Compound & Case & Method & Remark & Core-level Ga 2p binding-energy shift (relative to its element's mean in the defect-free film) [eV] \\
\hline
a-InGaZnO4 (low density, 4.75 g/cc) & Ga atom (neighbours O at 1.83, 1.89, 1.90, 2.02 and 2.12 Å; nearest metal Zn at 2.90 Å), defect-free, melt-quenched sample 6 & HSE06 ΔSCF on r2SCAN geometries & not checked against measurements; a learned potential made the glass & -0.13 \\